intermediate in the aqueous cleavage of the Ga-As bond of Ga(OH)2(H2O)-AsH2 (a cluster model of GaAs) by acid hydrolysis with H3O⁺, 3 further explicit waters, etchant at 1 mol/L, hydrolysis; at this point: with the bond whole and no new group other than water on the metal by B3LYP-D4/C-PCM → Ga-As distance (bond to the leaving group) 2.463 Å
Si–N bond cleavage in SiH(NH2)2–NHSiH3 (cluster model of H-rich nitride or polysilazane) by H3PO4 in aqueous solution, 3 further explicit waters, etchant at 1 mol/L, an alternative to the lowest path found, associative path by r2SCAN-D4/SMD//B3LYP-D4 (remark: this method missed its lab check; ωB97M-V's Si-N barriers are far below those from measured etch rates) → Gibbs energy barrier at 25 °C (largest rise from the reactants or any minimum reached first) 31.6 kJ/mol
amorphous 10:1:1 indium-gallium-zinc oxide, In atom (bonded to 6 O; 3.12 Å from the defect) at interstitial H (charge -1; as a hydroxyl; nearest metals In at 2.6 Å, Ga at 2.6 Å, Ga at 2.8 Å, In at 2.8 Å and In at 3.1 Å) by LAK on r2SCAN geometries (remark: such values missed their lab check, which had only other elements; a learned potential made the glass; it may ionize in a larger cell; metals trap two of the electrons, and in HSE06 such forms are almost never as stable as charge +1; includes a lasting rearrangement of the glass) → quadrupole coupling C_Q of ¹¹⁵In 132 MHz
W at the Σ7 (21-30)[0001] symmetric tilt grain boundary in hcp Ru, substituting on the most compressed Ru site, one solute atom per 0.61 nm² by r²SCAN (remark: this method missed its lab check) → segregation energy from a substitutional site in bulk Ru (negative if bound) -0.15 eV
gas-phase reaction Hf(OEt)4 + H2O → Hf(OH)(OEt)3 + EtOH by CCSD(T)//PBE0-D3(BJ) (remark: not checked against measurements; the saddle lies below the separated products; the reactants first form a complex; the barrier from the reactants' complex may be much higher) → activation enthalpy at 298 K (one step, from separated reactants) -9.9 kJ/mol
amorphous 3:1:1 indium-gallium-zinc oxide, O atom (neighbours In at 2.10 Å (which has 5 O), In at 2.16 Å (4 O), In at 2.26 Å (6 O), In at 2.45 Å (6 O); 2.27 Å from the defect) at an O vacancy (charge +2; the missing O was bonded to 3 In; nearest metals In at 2.1 Å, In at 2.2 Å, In at 2.3 Å, In at 3.2 Å and In at 3.3 Å), 1 eV broadening, energy scale calibrated to ZnO's measured peak by r2SCAN with half a core hole (remark: not checked against measurements; a learned potential made the glass) → peak cross-section of the O K-edge absorption (1st of 3 peaks) 1.05 Mb, peak cross-section of the O K-edge absorption (2nd of 3 peaks) 0.71 Mb, peak cross-section of the O K-edge absorption (3rd of 3 peaks) 0.69 Mb
amorphous GaZnO_x (Ga/Zn = 2/1), Zn atom (bonded to 5 O; 3.13 Å from the defect) at an O vacancy (charge +2; the missing O was bonded to 3 Ga; nearest metals Ga at 2.0 Å, Ga at 2.2 Å, Ga at 2.4 Å, Zn at 3.1 Å and Ga at 3.1 Å) by HSE06 on r2SCAN geometries (remark: such values missed their lab check; a learned potential made the glass) → quadrupole coupling C_Q of ⁶⁷Zn 14.5 MHz
Sb single atom on free-standing 1L 1H-MoS2 with three S column vacancies about one ring, where it lands, in a periodic sheet of 75 atoms by HSE06+rVV10 on r2SCAN+rVV10 geometries → highest filled level relative to the vacuum (on the atom's side) -6.05 eV, lowest empty level relative to the vacuum (on the atom's side) -5.30 eV
oxygen vacancy near the Al2O3/Al0.25Ga0.75N(0001) interface, 2.9 Å into the amorphous Al2O3 from interface 2, the N face, (000-1), of Al0.25Ga0.75N against Al2O3, at a site bonded to 3 Al by TASK (remark: one site in one model; shallow levels aren't counted; includes a wider rearrangement of the stack; a lower structure may be missing) → stable charge with the Fermi level at the VBM of Al0.25Ga0.75N 2 e, stable charge with the Fermi level at the CBM of Al0.25Ga0.75N 0.00 e
Cu2O(100) with 5.6 bridging OH/nm² (model of native copper oxide), reaction HfI4 → HfI3* + I* (with one of the surface's OH pulled off it and onto the Hf in the product's settled form), 1.43 nm² cell by optB88-vdW//r2SCAN+rVV10 (remark: not checked against measurements) → reaction energy (from the separated reactants to the adsorbed products, with the surface annealed) -2.54 eV
methylated a-SiO2 representing SiOCH, with surface densities of 2.8 nm⁻² for Si-CH3 and 1.4 nm⁻² for OH, reaction O-H* + Si(nPr)(OMe)3 → O-Si(nPr)(OMe)2* + MeOH (Si(nPr)(OMe)3 = trimethoxy(propyl)silane), 1.45 nm² cell by HSE06-D3(BJ)//r2SCAN+rVV10 (remark: not checked against measurements; one patch of a glass that a learned potential made; the slab may have a lower form) → reaction energy (from the separated reactants to the adsorbed products) -1.18 eV, reaction energy (from the separated reactants to the separated products) -0.85 eV, desorption energy of the gaseous product 0.33 eV
magnesium monoxide, H_i–V_Mg complex, in its lowest form at each charge by HSE06 (remark: the supercell may bias an open shell's anisotropy; not checked against measurements) → lowest principal value of the elastic dipole (positive if it expands the crystal) (charge 0) -1.1 eV, middle principal value of the elastic dipole (positive if it expands the crystal) (charge 0) 3.8 eV, highest principal value of the elastic dipole (positive if it expands the crystal) (charge 0) 3.8 eV
titanium monosilicide [Pnma], off-center N_Si by LAK + defect scattering theory (remark: not checked against measurements; only the initial slope, as a whole at.% may add far less) → residual resistivity in the dilute limit (averaged over directions) 46.5 μΩ cm per at.%
single Fe adatom on a free-standing pristine InSe monolayer by r2SCAN+rVV10 (remark: not checked against measurements; may not be converged; assumes that the spin changes freely) → barrier to pass through the sheet from its deepest site 1.23 eV
Mo(111) with adsorbed BBr3 by optB88-vdW//rev-vdW-DF2 (remark: the same calculation in rev-vdW-DF2 missed its lab check on binding energies; some starts fell apart, so it may be short-lived) → harmonic free energy of adsorption at 10 Pa (200 °C) -1.85 eV, harmonic free energy of adsorption at 10 Pa (300 °C) -1.60 eV, harmonic free energy of adsorption at 10 Pa (400 °C) -1.36 eV
the aqueous oxidation of the Ge-Ge bond of Ge(OH)3-GeH3 (a cluster model of germanium) by HO2⁻, 3 further explicit waters, etchant at 1 mol/L, multistep oxidation by ωB97M-V/SMD//B3LYP-D4 (remark: this method missed its lab check; the change with temperature is unreliable; probably too high, as this functional overestimates saddles with a long O-O bond; ωB97M-V's barriers for Ge and SiGe are far above those from measured etch rates) → Gibbs energy barrier at 80 °C (largest rise from the reactants or any minimum reached first) 85.2 kJ/mol, log10 of the Eyring rate per bond in s⁻¹ (80 °C, 1 mol/L of etchant) 0.3
gaseous Sn(dmamp)2, name: bis(1-dimethylamino-2-methyl-2-propoxo)tin by PBE0-D3(BJ)//ωB97X-D3(BJ) (remark: not checked against measurements; the ion is at best metastable) → adiabatic electron affinity (the anion is rearranged) -0.10 eV, anion vertical detachment energy (the anion is rearranged) 1.10 eV
wurtzite AlN with Ca on 8.33% of the cation sites and Zr on 8.33% of the cation sites, stress-free, one quasi-random Al40Ca4Zr4N48 cell, uniform polarization reversal through the layered hexagonal structure by r²SCAN (remark: the same calculation in r2SCAN+rVV10 missed its lab check; real films switch at far lower fields) → intrinsic coercive field from the path's steepest slope (forward) 25.2 MV/cm, intrinsic coercive field from the path's steepest slope (backward) 23.6 MV/cm
indium monoarsenide [F-43m], sessile Lomer edge dislocation, Burgers vector 1/2⟨110⟩, line along ⟨110⟩, glide plane (001), core structure: 5/7 ring, dipole array with cores 21 Å apart by r²SCAN (remark: the same calculation in HSE06 missed its lab check; the cell has little or no gap, so it may not be converged; the crystal between the cell's cores is strongly sheared) → highest filled level above the bulk valence band (over both cores, with a bulk gap of 0.08 eV) 0.22 eV, lowest empty level above the bulk valence band (over both cores, with a bulk gap of 0.08 eV) 0.26 eV
single Ga adatom on a free-standing pristine 1H-MoS2 monolayer, where it lands, in a periodic sheet of 81 atoms by HSE06+rVV10 on r2SCAN+rVV10 geometries (remark: the spin state depends on the k-mesh) → highest filled level relative to the vacuum (on the atom's side) -4.25 eV, lowest empty level relative to the vacuum (on the atom's side) -3.95 eV
oxidative addition PtCl2(CO)(g) + SiH4(g) → PtH(SiH3)Cl2(CO)(g) by PBE0-D3(BJ)//ωB97X-D3(BJ) (remark: the same calculation in ωB97M-V missed its lab check on transition metals' reaction enthalpies; a species has a lower, rearranged form; the bond is only partly broken in the product) → reaction enthalpy at 298 K -128.3 kJ/mol
gaseous CrH, name: chromium monohydride by binary-encounter-Bethe (BEB) theory on Hartree-Fock orbitals with an ωB97M-V threshold (remark: not checked against measurements; Hartree-Fock's electronic state may differ from DFT's) → peak total electron-impact ionization cross section 4.57 Å², electron energy at the peak of the ionization cross section 60 eV
wurtzite GaN alloyed with In at 33.3% of the cation sites, (0001) film at +2% biaxial strain, one quasi-random Ga32In16N48 cell, single domain by PBEsol (remark: not checked against measurements) → piezoelectric constant e33 1.19 C/m², piezoelectric constant e31 -0.31 C/m², piezoelectric constant e15 -0.24 C/m², piezoelectric constant e31,f of a clamped film -0.68 C/m²
an isolated pair of neutral N and Ti atoms, lowest electronic state found, classical scattering by the repulsive part of the potential, by centre-of-mass energy by scalar-relativistic CCSD(T) (remark: not checked against measurements) → momentum-transfer cross section (at 100 eV) 1.94 Å², momentum-transfer cross section (at 300 eV) 1.16 Å², momentum-transfer cross section (at 1000 eV) 0.527 Å², momentum-transfer cross section (at 3000 eV) 0.211 Å²
amorphous In2O3 with an O vacancy, 180-atom sample no. 7 by HISS (remark: a learned potential made the glass; not checked against measurements; the highest saddle's energy is only estimated; corrected for the glass's own relaxation) → long-range migration barrier from the deepest site (charge +2) 1.61 eV
amorphous 1:1:2 indium-gallium-zinc oxide, Ga atom (bonded to 5 O; to 4 O without the defect; 3.14 Å from the defect) at an O vacancy holding one H (charge -1; as H on metal; the missing O was bonded to 2 Ga and 1 Zn; nearest metals In at 1.8 Å, Zn at 2.1 Å, Ga at 2.7 Å, In at 3.0 Å and Ga at 3.1 Å) by HSE06 on r2SCAN geometries (remark: such values missed their lab check; a learned potential made the glass; it may ionize in a larger cell; metals trap two of the electrons, and in HSE06 such forms are almost never as stable as charge +1) → quadrupole coupling C_Q of ⁷¹Ga 17.7 MHz
surface reaction cyclo[CH2CH2CHCHCH](ads) → CpH(ads) + H(ads) on Ir(211) by harmonic transition-state theory on rev-vdW-DF2 (remark: this method missed its lab check on barriers) → log10 of the forward rate constant in s⁻¹ (200 °C) 12.0, log10 of the forward rate constant in s⁻¹ (300 °C) 12.0, log10 of the forward rate constant in s⁻¹ (400 °C) 12.1, log10 of the backward rate constant in s⁻¹ (300 °C, per site at unit coverages) 4.7
gas-phase reaction SnI4 + H2S → SnI3(SH) + HI by r2SCAN-D4//PBE0-D3(BJ) (remark: not checked against measurements; the barrier from the reactants' complex may be much higher) → activation enthalpy at 298 K (one step, from separated reactants) 75.7 kJ/mol
Ge in place of one Si atom 2.7 Å below the Si-terminated hexagonal MoSi2(10-11) surface by rev-vdW-DF2 (remark: this method missed its lab check on pure metals) → substitution energy (Ge taken from solid Ge, Si returned to solid Si) 0.61 eV, segregation energy (from the like site 4.5 Å deep, negative if this site is favored) -0.03 eV
antiparallel ZrS2/H-MoTe2 heterobilayer with AbA AcB stacking (ZrS2 on top), sites lettered from the bottom, anions in capitals, strained to a common lattice by r2SCAN+rVV10 (remark: not checked against measurements; rough, as the gap is nearly or fully closed) → energy relative to AbA BaC stacking 67.57 meV per unit cell, interlayer spacing between the facing atomic planes 3.836 Å, electrostatic potential step (vacuum above minus below) -282.9 mV
amorphous GaZnO_x (Ga/Zn = 1/5), H atom (neighbours Ga at 1.59 Å (which has 3 O), Zn at 1.74 Å (3 O); nearest O at 2.75 and 2.83 Å) at an O vacancy holding one H (charge +1; as H on metal; the missing O was bonded to 2 Ga and 1 Zn; nearest metals Ga at 1.7 Å, Zn at 1.8 Å, Ga at 3.0 Å, Zn at 3.5 Å and Zn at 3.5 Å) by HSE06 on r2SCAN geometries (remark: such values missed their lab check, which had only other elements; a learned potential made the glass; includes a lasting rearrangement of the glass) → quadrupole coupling C_Q of ²H 0.095 MHz, field-gradient asymmetry η 0.17
aqueous half-reaction [CeF5(H2O)2]⁻ + e⁻ ⇌ [CeF5(H2O)]²⁻ + H2O by PBE0-D3(BJ)/SMD//B3LYP-D4 with 12 explicit outer waters (remark: the method's mean absolute error on like measurements is 0.19 V) → standard reduction potential vs SHE 0.81 V